Computed values

gallium(III) antimonide (GaSb) in No. 119 | r²SCAN+rVV10 | formation energy from the elements 0.05 eV/atom [measured: GaSb (ZnS type, F-43m): formation enthalpy -41.7 kJ/mol (298 K)]
LiZrSe$_2$ in No. 164 | r²SCAN+rVV10 | ρ 5.34 g/cm^3 | energy above the lowest-energy combination of other phases 16 meV/atom | crystal binding energy relative to isolated atoms 4.81 eV/atom | Fermi-level density of states 0.39 per eV per atom
TlPbI3 in Cmcm | a symmetry test for piezoelectricity | absolute c-axis piezoelectric strain coefficient d$_{33}$ 0.0 pC/N | maximum electromechanical coupling coefficient k_t² 0.0 % | d$_{33}$,max 0.0 pC/N | maximum longitudinal piezoelectric constant e$_{33}$ 0.00 C m⁻² | maximum effective transverse piezoelectric coefficient e$_{31}$,f 0.00 C m⁻² | largest g$_{33}$ over all crystal orientations 0 mV m/N
SrMg$_4$Sb$_2$Te$_2$ in No. 166 | r²SCAN | DOS effective mass of electrons m$_{de}$ 1.79 mₑ | electron effective mass along the lightest direction (r2SCAN) 0.29 mₑ | m$_e$* (r2SCAN, heaviest direction) 1.11 mₑ | energy of the next band above the CBM at the same k-point, relative to the CBM 0.32 eV | m*$_{DOS}$,h 2.38 mₑ | m$_h$* along the lightest direction 0.76 mₑ
LiAuGa in No. 194 | PBEsol, Reuss's bound at 300 K | PBEsol Reuss bulk modulus K$_R$ at 300 K 70.8 GPa
Ba$_2$BiVO$_6$ in No. 36 | r²SCAN | ρ 5.56 g/cm^3 | energy above the lowest-energy combination of other phases 44 meV/atom | crystal binding energy relative to isolated atoms 5.45 eV/atom
orthorhombic tungsten monophosphide | PBEsol, Reuss's bound at 300 K | PBEsol Reuss bulk modulus K$_R$ at 300 K 228 GPa
Tl2SiF6 in Fm-3m | r²SCAN | ε(0) 12.2
Ag$_2$CuSbS$_4$ in No. 31 | r²SCAN | magnetization M 0.00 μB per atom
chalcopyrite silver selenogallate | r²SCAN+rVV10, averaged at 300 K | average effective mass of holes 0.55 mₑ
zircon (ZrSiO$_4$) | r²SCAN | ρ 4.65 g/cm^3 | energy above the lowest-energy combination of other phases -39 meV/atom [measured: density 4.7 g/cm³ (zircon, mineral)]
Cs$_2$PoI$_6$ in No. 225, gap: HSE06, wavelength: 589, thickness: 500 | HSE06, changed by as much as spin-orbit coupling changes PBE's | computed fundamental gap including spin–orbit effects 1.60 eV
yttrium oxytelluride (Y$_2$O$_2$Te) in No. 139 | r²SCAN | ρ 5.83 g/cm^3 | energy above the lowest-energy combination of other phases -105 meV/atom | crystal binding energy relative to isolated atoms 6.48 eV/atom
BiOCl in Pnma | r²SCAN+rVV10 | magnetization M 0.00 μB per atom
LiCeBr$_4$F in No. 82 | r²SCAN+rVV10 | formation energy from the elements -2.10 eV/atom
La2Pt2In in P4/mbm | r²SCAN | computed bandgap energy 0.00 eV
CsCuBr2 in I-4m2 | r²SCAN | optical permittivity ε$_{opt}$ 3.75
lithium dihydrogen arsenate (LiH$_2$AsO$_4$) in No. 43 | a switching path (energies and Berry phases in r²SCAN+rVV10) | intrinsic coercive electric field E$_c$ 4.9 MV/cm
RbZn$_2$ScS$_4$ in No. 164 | r²SCAN | formation energy from the elements -1.45 eV/atom
Sc$_2$SeS$_2$ in No. 12 | HSE06 | computed minimum direct band gap 2.02 eV | ρ 3.48 g/cm^3 | energy above the lowest-energy combination of other phases 5 meV/atom
Ba2NF in P-3m1 | r²SCAN+rVV10 | G 23.2 GPa | tensile modulus 61 GPa
Mg$_2$Cd in No. 63 | PBEsol | product λ⟨ω²⟩ of EPC constant and mean square phonon frequency 93 meV² | logarithmically averaged phonon energy ħω_log 13.2 meV
zinc indium telluride (ZnIn$_2$Te$_4$) in No. 82 | PBEsol | magnetization M 0.00 μB per atom
Li$_2$Sr$_2$SbP in No. 187 | r²SCAN | electronic contribution to the dielectric constant from r2SCAN 7.75
Na3Cu3P2 in R-3m | r²SCAN+rVV10 | formation energy from the elements -0.38 eV/atom
Ta2Cd6SnC in R-3m, wavelength: 532, thickness: 10 | PBEsol, from the optical spectrum | free-carrier plasma energy 5.55 eV
ordered Zr$_{0.5}$Ti$_{0.5}$O$_2$ in No. 119 | an independent-particle absorption spectrum (r²SCAN, shifted to G0W0's gap) | Abbe number V$_d$ 24.3 | polarization anisotropy of the absorption onset 0.68 eV | theoretical maximum solar cell efficiency for a film 500 nm thick 0.0 % | linear absorption coefficient at a wavelength of 315 nm 0.00 per μm | Δn at 315 nm 0.247 | real part of the complex refractive index at 315 nm 2.46 [measured: Zr0.5Ti0.5O2 (Pbcn): refractive index 2.2 (film, at 500 nm)]
ordered Sn$_{0.5}$Ge$_{0.5}$O$_2$ in No. 82 | a calculation of effective masses (r²SCAN on HSE06's structure, without spin-orbit coupling) | m$_h$* along the lightest direction 9.20 mₑ | maximum eigenvalue of the hole effective-mass tensor 13 mₑ | VB1–VB2 splitting at the VBM 0.20 eV | smallest r2SCAN-calculated vertical energy difference between the electron band and the next band near the CB edge 4.98 eV | minimum splitting between the top two valence bands near the VBM 0.00 eV
Li$_7$Sn$_3$ in No. 11 | r²SCAN | formation energy from the elements -0.43 eV/atom
Na$_2$(NO$_3$)(OH) in No. 1 | r²SCAN+rVV10 | volume per atom 12.5 Å³ per atom
Tl3YF6 in Fm-3m | HSE06 | optical permittivity ε$_{opt}$ 2.67 | frequency of the lowest Γ-point optical mode -101 cm-1 | highest zone-centre vibrational frequency including the LO shift 492 cm-1
cubic perovskite cesium calcium tribromide in No. 221 | r²SCAN+rVV10 | ρ 3.79 g/cm^3 | energy above the lowest-energy combination of other phases -14 meV/atom | crystal binding energy relative to isolated atoms 3.74 eV/atom [measured: CsCaBr3 (Pm-3m): density 3.72 g/cm³ (Eu2+-doped)]